{"compound": "Ru segregant at the coincidence interface between Mo(110) and β-Si3N4(0001)", "system": "substituting for Mo 1.2 Å from the interface plane, one solute atom per 1.05 nm², matched at 15:2 surface cells, rotated by 19.5°, Si3N4 strained by 3.6% and 1.5%", "method": "r2SCAN", "remark": "not checked against measurements; an idealized interface, with no sites tried inside the Si3N4", "segregation energy relative to a substitutional site in bulk Mo (negative = favorable segregation) [eV]": -1.38}
{"compound": "beta-Si3N4", "space_group": "P63/m", "system": "Au on Si's site, in its lowest form at each charge", "method": "DD-r2SCAN", "remark": "the spin is unsure; not checked against measurements", "(-/2-) charge transition level above the VBM [eV]": 2.85, "pressure derivative of the (-1/-2) level position above the valence-band maximum [meV/GPa]": 27, "pressure coefficient of EC − ε(-1/-2) [meV/GPa]": -13}
{"compound": "gaseous SbMe2(NHMe)⁺", "system": "doublet, cation of: dimethyl(methylamido)antimony", "method": "ωB97X-D3(BJ)", "zero-point energy EZP [eV]": 3.465}
{"compound": "a single Mo adatom at a close-packed step, with Ti in every second site of its edge, of Mo(110)", "method": "transition-state theory on PBEsol", "remark": "the same calculation in r2SCAN+rVV10 missed its lab check on barriers; the adatom is metastable, as it's lower once it enters or rearranges the surface; the added element's arrangement is assumed", "hopping rate per path for step descent at 25 °C [s⁻¹]": 1.3e-26, "hopping rate per path for step descent at 100 °C [s⁻¹]": 6.9e-19, "hopping rate per path for step descent at 250 °C [s⁻¹]": 4.3e-10, "hopping rate per path for step descent at 400 °C [s⁻¹]": 3.2e-05}
{"compound": "InGaZnO4 in the amorphous phase", "system": "O atom (bonded to 1 Ga and 3 Zn; 2.71 Å from the defect) at an O vacancy (charge +2; the missing O was bonded to 2 Ga and 1 Zn; nearest metals Zn at 1.8 Å, Ga at 2.2 Å, Ga at 2.3 Å, Zn at 2.9 Å and Zn at 3.4 Å)", "method": "r2SCAN", "remark": "not checked against measurements; a learned potential made the glass; without the cell's charged background, about 0.2 eV higher per unit of positive charge; with the core hole its sign may differ", "initial-state O 1s binding energy relative to the average for oxygen in the defect-free film [eV]": 0.14, "initial-state contribution to the O 1s binding energy shift, referenced to the same atom with no defect present [eV]": 0.07}
{"compound": "fluorine-on-oxygen substitutional defect in amorphous indium-gallium-zinc oxide (In:Ga:Zn molar ratio of 2:1:3)", "system": "oxygen position formerly bound to one gallium (1.87 Å) and three zinc atoms (1.97, 2.02, 2.20 Å)", "method": "DD-PBE0", "remark": "a learned potential made the glass; not checked against measurements; one site in one model", "O-vacancy filling reaction energy vs. ½F2 (q_empty = 0, q_filled = +1, EF at CBM, favorable below zero) [eV]": -4.74, "O-vacancy filling reaction energy vs. ½F2 (q_empty = +2, q_filled = +1, EF at CBM, favorable below zero) [eV]": -4.52}
{"compound": "Sn replacing In, plus added H, near the interface of an amorphous Al2O3 layer on amorphous In3GaZn2O8", "system": "z = 0.0 Å into amorphous Al2O3, with z = 0 at interface 1", "method": "r2SCAN", "remark": "one site in one model; not checked against measurements", "energy required to remove the H atom to a free neutral atom at fixed defect charge +1 [eV]": 1.74, "hydrogen binding energy (positive when bound, relative to the free atom) for EF at the top of the valence band of amorphous In3GaZn2O8 [eV]": 4.32, "E_bind of H (isolated-atom reference, positive = stable against loss of the atom), EF at mid-gap of amorphous In3GaZn2O8 [eV]": 3.73, "detachment energy of hydrogen as a free atom when the Fermi level lies at the conduction band edge of amorphous In3GaZn2O8 [eV]": 3.14}
{"compound": "amorphous SiO2 with 4.1 OH per nm²", "system": "reaction O-H* + Hf(OtBu)4 → O-Hf(OtBu)3* + tBuOH (Hf(OtBu)4 = tetrakis(tert-butoxo)hafnium) at a full inhibitor layer of acetic acid (bound by AcOH + OH* → C2H3O2* + H2O; 3.4 per nm²), less one molecule per cell,, 1.45 nm² cell, gas at 10 Pa", "method": "transition-state theory on optB88-vdW//r2SCAN+rVV10", "remark": "not checked against measurements; an unconfirmed saddle; one patch of a glass that a learned potential made; the slab has a lower form; with estimated vibrations", "Ea(from adsorbed state, 250 °C) in the Arrhenius rate law [eV]": 0.20, "decadic logarithm of the rate coefficient in s⁻¹ for reaction out of the adsorbed state at 250 °C": 11.1, "log10(k_rev/s⁻¹) at 250 °C": 7.8, "log10 of the reaction probability per impingement at T = 250 °C": 0.0}